[EAM (force field)] Co7Ni2 in P-31m: V/N = 11.5 Å³ per atom